Calculated properties

| Crystal | Space group | Method | V/N [Å^3/atom] |
|---|---|---|---|
| mercury indium telluride (HgIn2Te2) | R-3m, no. 166 | r2SCAN+rVV10 | 36.9 |